Crystal; Symmetry; Case; Functional; Remark; Result
the reaction Ru(EtCp)2* → Ru(EtCp)* + (EtCp)* on Ru(0001) precovered with 1.3 (EtCp) per nm²; -; 1.59 nm² cell; harmonic transition-state theory on RPBE//rev-vdW-DF2; "DFT didn't follow the whole path; may be too fast, as any rise to the separated fragments isn't counted; the reactant is unbound in this method, so this means little"; "base-10 logarithm of the forward reaction rate constant in s⁻¹ at 200 °C -2.8; base-10 logarithm of the forward reaction rate constant in s⁻¹ at 300 °C 0.0; base-10 logarithm of the forward reaction rate constant in s⁻¹ at 400 °C 1.9"
amorphous In-Ga-Zn-O (In:Ga:Zn = 5:1:3); -; O atom (bonded to 2 In and 2 Zn at 1.95 to 2.40 Å), quenched structure 4, no defects; r²SCAN; "such values missed their lab check; a learned potential made the glass"; "¹⁷O NMR quadrupolar coupling parameter C_Q 2.54 MHz; EFG asymmetry parameter η 0.68"
B_i at the (111) twin boundary in MnP-type NiSi; -; 1.14 nm² per solute atom; r²SCAN; "not checked against measurements; the cut leaves faces that lie above the crystal's plain ones"; "Rice-Wang change in work of separation per solute atom, solute at its most stable site on either fracture surface (negative if embrittling) -0.48 eV; solute-induced change in work of separation, with the solute at its most stable site on either fracture surface -0.07 J/m²; E_seg^FS (interstitial in bulk NiSi → lowest-energy site on either fracture surface, negative = bound) -2.25 eV"
a-InGaZnO4 (6.9 OH/nm²); -; Si atom (bonded to H and 3 N, and to O of the surface) of intact adsorbed SiH(NMe2)3, coverage = 0.86/nm2; r²SCAN ΔSCF on r²SCAN+rVV10 geometries; "not checked against measurements; one small patch, and a learned potential made the glass; the surface is metastable, as it has a lower form; at best metastable, as a reacted form is lower"; "core-level Si 2p3/2 binding-energy shift (relative to Si bonded to H and 3 N in gaseous SiH(NMe2)3) -0.09 eV; initial-state part of the Si 2p3/2 shift (relative to Si bonded to H and 3 N in gaseous SiH(NMe2)3) 1.10 eV; final-state (screening) part of the Si 2p3/2 shift (relative to Si bonded to H and 3 N in gaseous SiH(NMe2)3) -1.19 eV"
(2×1)-reconstructed Si0.5Ge0.5(100) with each dimer atom capped by a single H; -; "F atom (bonded to Si of the surface; F-surface Si 1.62 Å; one of 2 alike) of reacted ClF3 (split into Cl (on Si) and 3 × F (on Si)), coverage = 0.82/nm2"; r²SCAN ΔSCF on r²SCAN+rVV10 geometries; "not checked against measurements; one random arrangement of the alloy; other products may be lower"; "F 1s binding energy shift relative to the average over inequivalent F atoms bonded to Cl in gas-phase ClF3 -2.97 eV; initial-state part of the F 1s shift (relative to F bonded to Cl in gaseous ClF3, the mean over its unlike such atoms) -1.45 eV; final-state (screening) part of the F 1s shift (relative to F bonded to Cl in gaseous ClF3, the mean over its unlike such atoms) -1.52 eV"
rutile GeO2; P42/mnm; N on O's site, charge +2, spin 1/2, about C1 symmetry, nucleus: O with 3 Ge at 1.84 to 1.90 Å, 2.47 Å from the atom with the most spin; r²SCAN on HSE06 geometries; this charge is never the stable one; "¹⁷O CQ 7.56 MHz; site spin magnetisation (Voronoi-cell integration) 0.015 electrons"
gas-phase dissociative ionization e⁻ + disilazane → NSi2H6 + H⁺ + 2 e⁻; -; -; CCSD(T)//ωB97X-D3(BJ); not checked against measurements; 0 K thermochemical threshold energy 18.31 eV
Sn(NMe2)4 adsorbed on amorphous SiO2 with 4.1 OH per nm²; -; coverage 0.69 per nm², reacted: SnC8H25N4 (with H from the surface, on O); HSE06-D3//r²SCAN+rVV10; "the same calculation in r2SCAN+rVV10 missed its lab check; one small patch, and a learned potential made the glass; the surface is metastable, as it has a lower form; other products may be lower"; energy of reactive adsorption from the gas phase, negative for exothermic adsorption -2.04 eV
transition state for formation of MoO2(SiCl3)Br and HBr from MoO2Br2 and SiHCl3 by homogeneous vapor-phase silylation; -; singlet-state reaction; ωB97X-D3(BJ); -; "r_Mo–Br (breaking bond) 2.74 Å; Mayer bond order for the Mo-Br bond being cleaved 0.53; r_H–Si (breaking bond) 2.01 Å; Mayer bond order for the H-Si bond being cleaved 0.12; length of the forming Mo–Si bond 2.66 Å; Mayer bond order between the bond-forming Mo and Si atoms 0.71"
gas-phase ligand exchange Cu(acac)2 + SiH2Cl2 → CuH(acac) + SiHCl2OC(CH3)(CHC(CH3)(O)); -; acac: acetylacetonate; ωB97X-D3(BJ); -; "r_Cu–H (new bond in product 1) 1.50 Å; Mayer bond order between the newly bonded Cu and H atoms in the first product 0.94; q_Hirshfeld(Cu) in product 1 0.52 e; interatomic distance R(Si-O) of the newly created bond in the second product 1.72 Å; Si–O Mayer bond order in the second product (new bond) 1.53; Hirshfeld partial charge q(Si) in the second product 0.37 e"
gas-phase reaction SiMe3(dmae) → SiMe3 + dmae; -; dmae: 2-dimethylaminoethoxo; a collision-limit estimate on PBE0-D3(BJ); not checked against measurements; "maximum possible log10 k∞ at 200 °C, k∞ in s⁻¹ -29.5; maximum possible log10 k∞ at 300 °C, k∞ in s⁻¹ -20.8; maximum possible log10 k∞ at 400 °C, k∞ in s⁻¹ -14.7"
TiN; Fm-3m; free-standing 0.85 nm thick (100) film, 4 atomic layers; r²SCAN; this method missed its lab check on elements' work functions; electron work function 2.64 eV